Relaxed structures from a DFT study of these cases:
- tricarbonyl(2,3-dimethylbutadiene)ruthenium adsorbed on TiN(111), with a full layer of F in the places of the next N
- the reaction Ru(dmbd)(CO)3 → Ru(dmbd)(CO)2* + CO (Ru(dmbd)(CO)3 = tricarbonyl(2,3-dimethylbutadiene)ruthenium) on TiN(111), with a full layer of F in the places of the next N

They can include metastable forms and reference structures, such as a clean host or a free molecule. Learned potentials proposed many of the starting structures, and made any amorphous part.

A slab (C9F12H10N36O15RuTi48), relaxed in r2SCAN+rVV10 with the first 48 atoms held:
131
Lattice="10.3475 0 0 -5.1737 8.9612 0 0 0 30" pbc="T T F"
O 1.725 0 6
O 6.898 0 6
O -0.862 1.494 6
O 4.312 1.494 6
O 1.725 2.987 6
O 6.898 2.987 6
O -0.862 4.481 6
O 4.312 4.481 6
O -3.449 5.974 6
O 1.725 5.974 6
O -0.862 7.468 6
O 4.312 7.468 6
Ti 3.449 0 6.95
Ti 8.623 0 6.95
Ti 0.862 1.494 6.95
Ti 6.036 1.494 6.95
Ti -1.725 2.987 6.95
Ti 3.449 2.987 6.95
Ti 0.862 4.481 6.95
Ti 6.036 4.481 6.95
Ti -1.725 5.974 6.95
Ti 3.449 5.974 6.95
Ti -4.312 7.468 6.95
Ti 0.862 7.468 6.95
N 0 0 8.17
N 5.174 0 8.17
N 2.587 1.494 8.17
N 7.761 1.494 8.17
N 0 2.987 8.17
N 5.174 2.987 8.17
N -2.587 4.481 8.17
N 2.587 4.481 8.17
N 0 5.974 8.17
N 5.174 5.974 8.17
N -2.587 7.468 8.17
N 2.587 7.468 8.17
Ti 1.725 0 9.389
Ti 6.898 0 9.389
Ti -0.862 1.494 9.389
Ti 4.312 1.494 9.389
Ti 1.725 2.987 9.389
Ti 6.898 2.987 9.389
Ti -0.862 4.481 9.389
Ti 4.312 4.481 9.389
Ti -3.449 5.974 9.389
Ti 1.725 5.974 9.389
Ti -0.862 7.468 9.389
Ti 4.312 7.468 9.389
N 3.449 0 10.622
N 8.623 -0.001 10.619
N 0.862 1.493 10.619
N 6.036 1.494 10.62
N -1.725 2.987 10.622
N 3.449 2.987 10.619
N 0.862 4.481 10.621
N 6.036 4.48 10.619
N -1.724 5.973 10.619
N 3.449 5.974 10.622
N -4.312 7.468 10.621
N 0.862 7.466 10.619
Ti 0 0.002 11.869
Ti 5.177 0 11.869
Ti 2.585 1.498 11.869
Ti 7.761 1.491 11.869
Ti 0.003 2.987 11.87
Ti 5.173 2.989 11.868
Ti -2.588 4.485 11.87
Ti 2.588 4.479 11.87
Ti 0 5.976 11.868
Ti 5.178 5.974 11.869
Ti -2.587 7.466 11.869
Ti 2.585 7.472 11.869
N 1.721 0 13.085
N 4.312 1.496 13.084
N 9.486 1.49 13.08
N 1.725 2.986 13.071
N 6.895 2.987 13.086
N -0.861 4.481 13.085
N 4.313 4.479 13.078
N -3.449 5.972 13.071
N 1.722 5.975 13.085
N -0.861 7.463 13.078
N 4.311 7.47 13.086
N 1.722 8.959 13.069
Ti 8.604 0.002 14.163
Ti 0.862 1.504 14.166
Ti 6.041 1.479 14.166
Ti 3.438 2.991 14.164
Ti 8.623 2.979 14.166
Ti 0.868 4.467 14.167
Ti 6.035 4.49 14.167
Ti -1.735 5.974 14.164
Ti 3.45 5.966 14.167
Ti 0.86 7.475 14.167
Ti 6.043 7.451 14.166
Ti -1.723 8.953 14.162
F 5.168 0.002 15.43
F 2.597 1.493 15.405
F 7.761 1.496 15.427
F -0.005 2.991 15.424
F 5.174 2.985 15.406
F -2.585 4.479 15.417
F 2.588 4.482 15.427
F 0 5.974 15.408
F 5.17 5.975 15.426
F -2.578 7.469 15.416
F 2.588 7.466 15.416
F 5.161 8.96 15.394
H 0.491 1.015 17.544
H 4.239 1.667 17.549
H -0.945 7.324 17.583
H 5.666 7.987 17.567
C 1.216 1.38 18.26
C -3.956 7.641 18.292
C 2.502 0.744 18.376
H 1.198 2.456 18.396
C -2.671 8.28 18.392
C 3.755 1.555 18.525
H 6.374 6.568 18.456
C -1.417 7.474 18.56
H 3.521 2.556 18.889
H -1.648 6.488 18.964
H 4.479 1.103 19.201
H -0.685 7.95 19.21
Ru 1.18 0.051 20.012
C 9.628 0.052 20.222
O 8.483 0.052 20.261
C 1.631 1.458 21.229
C -3.54 7.638 21.264
O 1.91 2.33 21.917
O -3.257 6.786 21.976

A slab (C9F12H10N36O15RuTi48), relaxed in r2SCAN+rVV10 with the first 48 atoms held:
131
Lattice="10.3475 0 0 -5.1737 8.9612 0 0 0 30" pbc="T T F"
O 1.725 0 6
O 6.898 0 6
O -0.862 1.494 6
O 4.312 1.494 6
O 1.725 2.987 6
O 6.898 2.987 6
O -0.862 4.481 6
O 4.312 4.481 6
O -3.449 5.974 6
O 1.725 5.974 6
O -0.862 7.468 6
O 4.312 7.468 6
Ti 3.449 0 6.95
Ti 8.623 0 6.95
Ti 0.862 1.494 6.95
Ti 6.036 1.494 6.95
Ti -1.725 2.987 6.95
Ti 3.449 2.987 6.95
Ti 0.862 4.481 6.95
Ti 6.036 4.481 6.95
Ti -1.725 5.974 6.95
Ti 3.449 5.974 6.95
Ti -4.312 7.468 6.95
Ti 0.862 7.468 6.95
N 0 0 8.17
N 5.174 0 8.17
N 2.587 1.494 8.17
N 7.761 1.494 8.17
N 0 2.987 8.17
N 5.174 2.987 8.17
N -2.587 4.481 8.17
N 2.587 4.481 8.17
N 0 5.974 8.17
N 5.174 5.974 8.17
N -2.587 7.468 8.17
N 2.587 7.468 8.17
Ti 1.725 0 9.389
Ti 6.898 0 9.389
Ti -0.862 1.494 9.389
Ti 4.312 1.494 9.389
Ti 1.725 2.987 9.389
Ti 6.898 2.987 9.389
Ti -0.862 4.481 9.389
Ti 4.312 4.481 9.389
Ti -3.449 5.974 9.389
Ti 1.725 5.974 9.389
Ti -0.862 7.468 9.389
Ti 4.312 7.468 9.389
N 3.449 0 10.621
N 8.624 0 10.621
N 0.862 1.493 10.619
N 6.035 1.493 10.619
N -1.724 2.986 10.621
N 3.45 2.986 10.621
N 0.862 4.48 10.618
N 6.035 4.48 10.619
N -1.724 5.974 10.621
N 3.45 5.974 10.621
N 0.861 7.467 10.619
N 6.035 7.467 10.619
Ti 0.004 0.001 11.869
Ti 5.177 0.001 11.868
Ti 2.585 1.494 11.872
Ti 7.757 1.495 11.871
Ti 0.003 2.988 11.867
Ti 5.178 2.988 11.869
Ti 2.585 4.482 11.867
Ti 7.759 4.481 11.868
Ti 0.004 5.975 11.868
Ti 5.177 5.975 11.87
Ti -2.59 7.469 11.869
Ti 2.585 7.469 11.867
N 1.721 -0.001 13.079
N 6.895 0.003 13.069
N -0.86 1.493 13.086
N 4.314 1.493 13.089
N 1.723 2.983 13.068
N 6.895 2.985 13.078
N -0.859 4.48 13.085
N 4.314 4.481 13.085
N 1.722 5.971 13.076
N 6.893 5.973 13.068
N -0.861 7.465 13.085
N 4.315 7.467 13.086
Ti 0.87 1.494 14.169
Ti 6.045 1.489 14.173
Ti 3.435 2.988 14.164
Ti 8.613 2.985 14.167
Ti 0.874 4.466 14.16
Ti 6.047 4.479 14.166
Ti -1.746 5.97 14.16
Ti 3.439 5.972 14.165
Ti -4.3 7.461 14.169
Ti 0.876 7.473 14.158
Ti -1.736 8.955 14.167
Ti 3.434 8.957 14.164
F 2.6 1.5 15.422
F 7.774 1.493 15.419
F -0.002 2.991 15.416
F 5.164 2.997 15.4
F -2.582 4.482 15.43
F 2.587 4.485 15.43
F -0.001 5.972 15.394
F 5.171 5.973 15.414
F -2.575 7.459 15.429
F 2.588 7.466 15.429
F -0.006 8.948 15.409
F 5.16 8.958 15.393
H -1.099 5.798 17.478
H 0.863 6.475 17.515
O 1.586 0.067 17.812
O 5.98 1.547 17.833
H -2.662 5.799 18.304
C 5.247 0.895 18.43
C -1.591 5.645 18.436
H 2.07 7.406 18.411
C -2.61 8.952 18.409
C 1.305 6.633 18.496
H -1.446 4.598 18.722
H 1.81 5.706 18.787
C -1.055 6.54 19.513
C 0.294 7.001 19.54
Ru -1.061 8.761 19.509
H -2.965 6.8 20.463
C -1.909 7.024 20.564
C 0.637 7.895 20.613
H 1.613 8.364 20.551
C 3.652 1.108 20.822
O 3.387 1.862 21.641
H -1.558 7.033 21.588
H 0.316 7.679 21.624

A slab (C9F12H10N36O15RuTi48), relaxed in r2SCAN+rVV10 with the first 48 atoms held:
131
Lattice="10.3475 0 0 -5.1737 8.9612 0 0 0 30" pbc="T T F"
O 1.725 0 6
O 6.898 0 6
O -0.862 1.494 6
O 4.312 1.494 6
O 1.725 2.987 6
O 6.898 2.987 6
O -0.862 4.481 6
O 4.312 4.481 6
O -3.449 5.974 6
O 1.725 5.974 6
O -0.862 7.468 6
O 4.312 7.468 6
Ti 3.449 0 6.95
Ti 8.623 0 6.95
Ti 0.862 1.494 6.95
Ti 6.036 1.494 6.95
Ti -1.725 2.987 6.95
Ti 3.449 2.987 6.95
Ti 0.862 4.481 6.95
Ti 6.036 4.481 6.95
Ti -1.725 5.974 6.95
Ti 3.449 5.974 6.95
Ti -4.312 7.468 6.95
Ti 0.862 7.468 6.95
N 0 0 8.17
N 5.174 0 8.17
N 2.587 1.494 8.17
N 7.761 1.494 8.17
N 0 2.987 8.17
N 5.174 2.987 8.17
N -2.587 4.481 8.17
N 2.587 4.481 8.17
N 0 5.974 8.17
N 5.174 5.974 8.17
N -2.587 7.468 8.17
N 2.587 7.468 8.17
Ti 1.725 0 9.389
Ti 6.898 0 9.389
Ti -0.862 1.494 9.389
Ti 4.312 1.494 9.389
Ti 1.725 2.987 9.389
Ti 6.898 2.987 9.389
Ti -0.862 4.481 9.389
Ti 4.312 4.481 9.389
Ti -3.449 5.974 9.389
Ti 1.725 5.974 9.389
Ti -0.862 7.468 9.389
Ti 4.312 7.468 9.389
N 3.449 0 10.623
N 8.624 0 10.619
N 0.862 1.492 10.618
N 6.035 1.494 10.619
N -1.725 2.987 10.623
N 3.45 2.987 10.62
N 0.862 4.482 10.619
N 6.036 4.479 10.619
N -1.723 5.973 10.62
N 3.449 5.974 10.623
N -4.312 7.468 10.619
N 0.861 7.467 10.619
Ti 0.002 0.002 11.87
Ti 5.179 0.001 11.871
Ti 2.584 1.498 11.868
Ti 7.758 1.492 11.868
Ti 0.005 2.988 11.867
Ti 5.175 2.989 11.867
Ti -2.589 4.485 11.872
Ti 2.585 4.478 11.872
Ti 0.002 5.976 11.869
Ti 5.179 5.974 11.869
Ti -2.589 7.465 11.867
Ti 2.584 7.472 11.867
N 1.719 0 13.083
N -0.86 1.49 13.083
N 4.312 1.495 13.087
N 1.724 2.987 13.065
N 6.894 2.986 13.083
N -0.861 4.483 13.088
N 4.313 4.477 13.085
N 1.72 5.974 13.083
N 6.898 5.97 13.064
N -0.86 7.463 13.085
N 4.314 7.47 13.088
N 1.72 8.96 13.063
Ti 8.596 0 14.161
Ti 0.87 1.508 14.164
Ti 6.046 1.478 14.166
Ti 3.431 2.986 14.165
Ti 8.62 2.98 14.167
Ti 0.871 4.464 14.167
Ti 6.042 4.489 14.167
Ti -1.745 5.975 14.168
Ti 3.445 5.971 14.166
Ti -4.296 7.446 14.167
Ti 0.872 7.476 14.168
Ti -1.732 8.954 14.164
F 5.167 0.002 15.422
F 10.346 0 15.368
F 2.59 1.491 15.426
F 7.759 1.497 15.427
F -0.004 2.991 15.423
F 5.171 2.985 15.399
F -2.583 4.477 15.425
F 2.59 4.484 15.43
F 0 5.973 15.398
F 5.167 5.971 15.421
F -2.58 7.472 15.431
F 2.596 7.468 15.429
H 3.447 0.109 17.521
H 9.208 0.502 17.538
H 1.775 2.961 17.521
H 5.038 7.739 17.532
C -0.679 1.177 18.248
C -4.492 7.801 18.239
C 1.472 0.039 18.334
C 0.754 1.272 18.338
H 9.114 2.097 18.403
H 6.381 6.864 18.388
C 1.431 2.602 18.496
C -2.211 8.932 18.493
H 0.732 3.342 18.887
H -1.912 7.954 18.869
H 3.354 0.732 19.166
H 2.295 2.565 19.157
Ru 5.164 8.957 19.98
C 3.525 8.001 20.211
O 2.538 7.423 20.264
C -0.304 1.427 21.215
C -4.08 7.987 21.205
O -0.486 2.312 21.919
O -3.395 7.388 21.901

A slab (C9F12H10N36O15RuTi48), relaxed in r2SCAN+rVV10 with the first 48 atoms held:
131
Lattice="10.3475 0 0 -5.1737 8.9612 0 0 0 30" pbc="T T F"
O 1.725 0 6
O 6.898 0 6
O -0.862 1.494 6
O 4.312 1.494 6
O 1.725 2.987 6
O 6.898 2.987 6
O -0.862 4.481 6
O 4.312 4.481 6
O -3.449 5.974 6
O 1.725 5.974 6
O -0.862 7.468 6
O 4.312 7.468 6
Ti 3.449 0 6.95
Ti 8.623 0 6.95
Ti 0.862 1.494 6.95
Ti 6.036 1.494 6.95
Ti -1.725 2.987 6.95
Ti 3.449 2.987 6.95
Ti 0.862 4.481 6.95
Ti 6.036 4.481 6.95
Ti -1.725 5.974 6.95
Ti 3.449 5.974 6.95
Ti -4.312 7.468 6.95
Ti 0.862 7.468 6.95
N 0 0 8.17
N 5.174 0 8.17
N 2.587 1.494 8.17
N 7.761 1.494 8.17
N 0 2.987 8.17
N 5.174 2.987 8.17
N -2.587 4.481 8.17
N 2.587 4.481 8.17
N 0 5.974 8.17
N 5.174 5.974 8.17
N -2.587 7.468 8.17
N 2.587 7.468 8.17
Ti 1.725 0 9.389
Ti 6.898 0 9.389
Ti -0.862 1.494 9.389
Ti 4.312 1.494 9.389
Ti 1.725 2.987 9.389
Ti 6.898 2.987 9.389
Ti -0.862 4.481 9.389
Ti 4.312 4.481 9.389
Ti -3.449 5.974 9.389
Ti 1.725 5.974 9.389
Ti -0.862 7.468 9.389
Ti 4.312 7.468 9.389
N 3.449 0 10.622
N 8.624 -0.001 10.618
N 0.862 1.492 10.619
N 6.035 1.494 10.62
N -1.725 2.988 10.622
N 3.449 2.987 10.619
N 0.863 4.481 10.62
N 6.036 4.479 10.62
N -1.724 5.973 10.619
N 3.448 5.973 10.622
N -4.312 7.468 10.62
N 0.861 7.467 10.619
Ti -0.001 0.001 11.869
Ti 5.177 0.001 11.872
Ti 2.587 1.498 11.868
Ti 7.761 1.492 11.866
Ti 0.003 2.988 11.869
Ti 5.172 2.989 11.869
Ti -2.587 4.485 11.872
Ti 2.587 4.478 11.873
Ti -0.001 5.975 11.867
Ti 5.176 5.974 11.867
Ti -2.586 7.465 11.868
Ti 2.587 7.472 11.867
N 4.311 1.496 13.085
N 9.485 1.489 13.079
N 1.727 2.987 13.073
N 6.896 2.987 13.086
N -0.864 4.482 13.083
N 4.31 4.477 13.081
N -3.447 5.97 13.07
N 1.722 5.973 13.086
N -0.862 7.463 13.08
N 4.311 7.47 13.081
N -3.451 8.959 13.085
N 1.723 8.96 13.067
Ti 0.864 1.505 14.159
Ti 6.04 1.479 14.166
Ti -1.722 2.981 14.167
Ti 3.439 2.984 14.174
Ti 0.859 4.466 14.166
Ti 6.032 4.49 14.165
Ti -1.734 5.973 14.17
Ti 3.453 5.971 14.166
Ti 6.04 7.446 14.161
Ti 0.863 7.476 14.164
Ti -1.723 8.956 14.165
Ti 3.431 8.96 14.16
F 5.171 0 15.428
F 2.579 1.481 15.419
F 7.763 1.495 15.425
F 0.003 2.975 15.426
F 5.189 2.985 15.395
F 2.576 4.495 15.416
F 7.753 4.476 15.409
F 0.008 5.982 15.4
F 5.172 5.979 15.43
F -2.588 7.472 15.424
F 2.59 7.469 15.421
F 5.173 8.959 15.395
H 9.5 0.541 17.51
H -4.044 8.838 17.456
O 3.555 3.1 17.798
O -0.832 4.539 17.853
H -2.481 8.841 18.282
H 8.272 1.404 18.444
C 2.589 3.017 18.411
C -3.551 8.674 18.412
C 9.062 0.654 18.498
C -0.097 3.893 18.452
H -3.685 7.621 18.681
H 3.418 8.663 18.767
C 1.08 0.585 19.503
C -0.277 1.025 19.544
Ru 1.052 2.804 19.523
H 2.991 0.86 20.449
C 1.932 1.068 20.556
C -0.627 1.902 20.628
H 8.738 2.358 20.576
C 1.496 4.099 20.856
H 1.585 1.062 21.582
H -0.297 1.681 21.636
O 1.752 4.84 21.691

A slab (C9F12H10N36O15RuTi48), relaxed in r2SCAN+rVV10 with the first 48 atoms held:
131
Lattice="10.3475 0 0 -5.1737 8.9612 0 0 0 30" pbc="T T F"
O 1.725 0 6
O 6.898 0 6
O -0.862 1.494 6
O 4.312 1.494 6
O 1.725 2.987 6
O 6.898 2.987 6
O -0.862 4.481 6
O 4.312 4.481 6
O -3.449 5.974 6
O 1.725 5.974 6
O -0.862 7.468 6
O 4.312 7.468 6
Ti 3.449 0 6.95
Ti 8.623 0 6.95
Ti 0.862 1.494 6.95
Ti 6.036 1.494 6.95
Ti -1.725 2.987 6.95
Ti 3.449 2.987 6.95
Ti 0.862 4.481 6.95
Ti 6.036 4.481 6.95
Ti -1.725 5.974 6.95
Ti 3.449 5.974 6.95
Ti -4.312 7.468 6.95
Ti 0.862 7.468 6.95
N 0 0 8.17
N 5.174 0 8.17
N 2.587 1.494 8.17
N 7.761 1.494 8.17
N 0 2.987 8.17
N 5.174 2.987 8.17
N -2.587 4.481 8.17
N 2.587 4.481 8.17
N 0 5.974 8.17
N 5.174 5.974 8.17
N -2.587 7.468 8.17
N 2.587 7.468 8.17
Ti 1.725 0 9.389
Ti 6.898 0 9.389
Ti -0.862 1.494 9.389
Ti 4.312 1.494 9.389
Ti 1.725 2.987 9.389
Ti 6.898 2.987 9.389
Ti -0.862 4.481 9.389
Ti 4.312 4.481 9.389
Ti -3.449 5.974 9.389
Ti 1.725 5.974 9.389
Ti -0.862 7.468 9.389
Ti 4.312 7.468 9.389
N 3.449 0 10.622
N 8.623 -0.001 10.619
N 0.862 1.492 10.619
N 6.035 1.494 10.62
N -1.725 2.987 10.622
N 3.45 2.987 10.619
N 0.862 4.481 10.62
N 6.036 4.479 10.619
N -1.724 5.973 10.619
N 3.449 5.974 10.622
N -4.312 7.468 10.62
N 0.861 7.467 10.619
Ti 0 0.002 11.87
Ti 5.177 0 11.872
Ti 2.586 1.498 11.867
Ti 7.76 1.491 11.867
Ti 0.004 2.987 11.868
Ti 5.174 2.989 11.869
Ti -2.588 4.484 11.871
Ti 2.587 4.479 11.872
Ti 0 5.976 11.867
Ti 5.177 5.974 11.867
Ti -2.587 7.465 11.868
Ti 2.585 7.471 11.868
N 1.721 0 13.082
N -0.861 1.489 13.081
N 4.311 1.494 13.086
N 1.725 2.987 13.069
N 6.895 2.987 13.084
N -0.862 4.481 13.085
N 4.313 4.478 13.082
N 1.722 5.974 13.084
N 6.899 5.969 13.068
N -0.862 7.464 13.082
N 4.312 7.47 13.086
N 1.721 8.959 13.069
Ti 8.602 0.001 14.165
Ti 0.868 1.504 14.164
Ti 6.043 1.481 14.167
Ti 3.436 2.986 14.166
Ti 8.622 2.977 14.163
Ti 0.867 4.468 14.165
Ti 6.036 4.49 14.168
Ti -1.737 5.975 14.166
Ti 3.45 5.97 14.166
Ti 6.046 7.448 14.161
Ti 0.864 7.473 14.166
Ti -1.729 8.955 14.167
F 0.001 -0.001 15.374
F 5.17 0.001 15.423
F 2.591 1.494 15.421
F 7.759 1.499 15.427
F -0.004 2.988 15.425
F 5.174 2.986 15.405
F -2.583 4.476 15.42
F 2.587 4.483 15.426
F 0 5.971 15.405
F 5.171 5.982 15.429
F -2.584 7.466 15.424
F 2.586 7.462 15.419
H -1.685 2.974 17.54
H 1.622 3.04 17.504
H -4.127 8.233 17.53
H 4.226 8.187 17.55
C 1.39 0.016 18.237
C -0.702 1.257 18.347
C 0.724 1.289 18.333
C 3.862 8.917 18.262
H 2.466 0.025 18.379
H 2.79 8.876 18.426
C 8.81 2.493 18.512
C 1.507 2.56 18.48
H 7.824 2.238 18.901
H 2.507 2.351 18.859
H 1.03 3.278 19.146
H -1.085 3.226 19.177
Ru -5.117 8.936 19.986
C 5.286 7.04 20.223
O 5.323 5.896 20.279
C 9.015 0.409 21.229
C 1.445 0.479 21.202
O 8.156 0.675 21.937
O 2.304 0.788 21.893

A slab (C9F12H10N36O15RuTi48), relaxed in r2SCAN+rVV10 with the first 48 atoms held:
131
Lattice="10.3475 0 0 -5.1737 8.9612 0 0 0 30" pbc="T T F"
O 1.725 0 6
O 6.898 0 6
O -0.862 1.494 6
O 4.312 1.494 6
O 1.725 2.987 6
O 6.898 2.987 6
O -0.862 4.481 6
O 4.312 4.481 6
O -3.449 5.974 6
O 1.725 5.974 6
O -0.862 7.468 6
O 4.312 7.468 6
Ti 3.449 0 6.95
Ti 8.623 0 6.95
Ti 0.862 1.494 6.95
Ti 6.036 1.494 6.95
Ti -1.725 2.987 6.95
Ti 3.449 2.987 6.95
Ti 0.862 4.481 6.95
Ti 6.036 4.481 6.95
Ti -1.725 5.974 6.95
Ti 3.449 5.974 6.95
Ti -4.312 7.468 6.95
Ti 0.862 7.468 6.95
N 0 0 8.17
N 5.174 0 8.17
N 2.587 1.494 8.17
N 7.761 1.494 8.17
N 0 2.987 8.17
N 5.174 2.987 8.17
N -2.587 4.481 8.17
N 2.587 4.481 8.17
N 0 5.974 8.17
N 5.174 5.974 8.17
N -2.587 7.468 8.17
N 2.587 7.468 8.17
Ti 1.725 0 9.389
Ti 6.898 0 9.389
Ti -0.862 1.494 9.389
Ti 4.312 1.494 9.389
Ti 1.725 2.987 9.389
Ti 6.898 2.987 9.389
Ti -0.862 4.481 9.389
Ti 4.312 4.481 9.389
Ti -3.449 5.974 9.389
Ti 1.725 5.974 9.389
Ti -0.862 7.468 9.389
Ti 4.312 7.468 9.389
N 3.449 0 10.621
N 8.623 0 10.619
N 0.863 1.492 10.619
N 6.035 1.493 10.621
N 3.45 2.986 10.62
N 8.622 2.987 10.62
N 0.862 4.481 10.62
N 6.036 4.48 10.62
N -1.725 5.974 10.62
N 3.45 5.974 10.62
N -4.312 7.467 10.621
N 0.862 7.468 10.619
Ti 0.001 0.002 11.868
Ti 5.173 -0.001 11.87
Ti 2.588 1.495 11.871
Ti 7.761 1.494 11.87
Ti 0 2.986 11.866
Ti 5.175 2.99 11.87
Ti -2.588 4.482 11.868
Ti 2.588 4.481 11.867
Ti 0 5.977 11.869
Ti 5.175 5.973 11.872
Ti -2.586 7.469 11.87
Ti 2.587 7.47 11.867
N 1.726 0 13.082
N 4.31 1.493 13.088
N 9.485 1.491 13.072
N 1.725 2.983 13.076
N 6.897 2.988 13.083
N -0.864 4.48 13.083
N 4.313 4.48 13.077
N 1.723 5.975 13.079
N 6.897 5.971 13.079
N -0.863 7.467 13.077
N 4.31 7.467 13.084
N 1.724 8.96 13.077
Ti 8.62 0.003 14.165
Ti 0.855 1.491 14.161
Ti 6.038 1.489 14.168
Ti 3.447 2.994 14.167
Ti 8.623 2.975 14.161
Ti 0.866 4.472 14.158
Ti 6.03 4.479 14.172
Ti -1.732 5.978 14.163
Ti 3.447 5.965 14.164
Ti -4.309 7.463 14.166
Ti 0.859 7.47 14.161
Ti -1.725 8.95 14.174
F 0 0 15.417
F 2.577 1.506 15.398
F 7.763 1.495 15.426
F 0 2.984 15.416
F 5.173 2.984 15.416
F -2.569 4.474 15.404
F 2.578 4.487 15.429
F -0.002 5.971 15.413
F 5.165 5.984 15.413
F -2.592 7.46 15.429
F 2.589 7.469 15.414
F 0.012 8.957 15.419
H 0.244 4.558 17.438
H 1.211 6.377 17.445
O 3.433 0.238 17.825
O 6.541 5.149 17.914
H -0.774 3.427 18.335
H 1.402 7.918 18.291
C 0.082 4.099 18.41
C 1.43 6.834 18.407
C -1.747 8.233 18.444
C -3.008 5.736 18.493
H 0.96 3.487 18.642
H 2.456 6.561 18.679
C -0.133 5.11 19.496
C 0.493 6.391 19.489
Ru -1.712 6.671 19.542
H -1.626 3.944 20.511
H 0.494 8.296 20.485
C -1.037 4.851 20.583
C 0.142 7.274 20.568
C -2.89 7.277 20.918
H -0.757 5.114 21.596
H 0.108 6.902 21.585
O -3.56 7.63 21.777

A slab (C8F12H10N36O14RuTi48), relaxed in r2SCAN+rVV10 with the first 48 atoms held:
129
Lattice="10.3475 0 0 -5.1737 8.9612 0 0 0 30" pbc="T T F"
O 1.725 0 6
O 6.898 0 6
O -0.862 1.494 6
O 4.311 1.494 6
O 1.725 2.987 6
O 6.898 2.987 6
O -0.862 4.481 6
O 4.311 4.481 6
O -3.449 5.974 6
O 1.725 5.974 6
O -0.862 7.468 6
O 4.312 7.468 6
Ti 3.449 0 6.95
Ti 8.623 0 6.95
Ti 0.862 1.494 6.95
Ti 6.036 1.494 6.95
Ti -1.725 2.987 6.95
Ti 3.449 2.987 6.95
Ti 0.862 4.481 6.95
Ti 6.036 4.481 6.95
Ti -1.725 5.974 6.95
Ti 3.449 5.974 6.95
Ti -4.311 7.468 6.95
Ti 0.862 7.468 6.95
N 0 0 8.169
N 5.174 0 8.169
N 2.587 1.494 8.169
N 7.761 1.494 8.169
N 0 2.987 8.169
N 5.174 2.987 8.169
N -2.587 4.481 8.169
N 2.587 4.481 8.169
N 0 5.974 8.169
N 5.174 5.974 8.169
N -2.587 7.468 8.169
N 2.587 7.468 8.169
Ti 1.725 0 9.389
Ti 6.898 0 9.389
Ti -0.862 1.494 9.389
Ti 4.311 1.494 9.389
Ti 1.725 2.987 9.389
Ti 6.898 2.987 9.389
Ti -0.862 4.481 9.389
Ti 4.311 4.481 9.389
Ti -3.449 5.974 9.389
Ti 1.725 5.974 9.389
Ti -0.862 7.468 9.389
Ti 4.312 7.468 9.389
N 8.623 0 10.617
N 0.862 1.492 10.622
N 6.037 1.493 10.619
N 3.448 2.988 10.617
N 8.621 2.986 10.621
N 0.863 4.481 10.62
N 6.037 4.48 10.622
N -1.724 5.973 10.618
N 3.448 5.971 10.621
N -4.311 7.468 10.619
N 0.861 7.465 10.622
N -1.725 8.96 10.621
Ti 5.175 0.004 11.873
Ti 2.591 1.499 11.869
Ti 7.762 1.49 11.867
Ti 0.001 2.992 11.863
Ti 5.17 2.984 11.86
Ti -2.581 4.486 11.875
Ti 2.586 4.477 11.875
Ti -0.004 5.97 11.872
Ti 5.174 5.979 11.868
Ti -2.585 7.464 11.862
Ti 2.592 7.473 11.861
Ti 5.17 8.959 11.873
N 6.9 0.003 13.075
N 4.311 1.493 13.064
N 9.483 1.487 13.084
N 1.729 2.99 13.078
N 6.899 2.984 13.089
N -0.865 4.484 13.072
N 4.305 4.477 13.081
N -3.446 5.973 13.075
N 1.721 5.965 13.095
N -0.865 7.464 13.084
N 4.313 7.47 13.066
N -3.451 8.96 13.091
Ti 3.459 0.006 14.166
Ti 0.863 1.51 14.166
Ti 6.016 1.484 14.163
Ti -1.708 2.992 14.163
Ti 3.456 2.966 14.165
Ti 0.838 4.456 14.176
Ti 6.025 4.488 14.164
Ti -1.728 5.966 14.171
Ti 3.463 5.99 14.166
Ti 6.027 7.446 14.162
Ti 0.867 7.477 14.165
Ti 3.442 8.939 14.163
F 0.015 0.004 15.397
F 5.177 -0.001 15.431
F 2.584 1.488 15.421
F 7.757 1.502 15.396
F 5.179 2.988 15.415
F 2.597 4.481 15.373
F 7.746 4.463 15.405
F 0.012 5.986 15.402
F 5.174 5.974 15.432
F -2.593 7.479 15.397
F 2.584 7.466 15.428
F -0.023 2.956 15.492
H 4.301 8.582 17.522
H 8.006 0.611 17.629
C -1.127 4.886 17.911
O -1.77 5.844 17.894
H 1.178 0.662 17.972
C 1.564 4.272 18.043
Ru -0.073 3.348 18.088
C 8.859 0.222 18.186
O 2.532 4.86 18.264
C 0.741 1.365 18.675
C -0.677 1.294 18.853
H 6.988 2.018 18.927
H 3.285 8.514 18.955
H 1.387 1.605 19.512
C -1.316 2.326 19.584
C 7.548 2.388 19.786
H 7.232 3.413 19.983
C -0.424 3.33 20.141
H -0.899 4.199 20.584
H 7.258 1.783 20.652
H 0.461 3.011 20.687
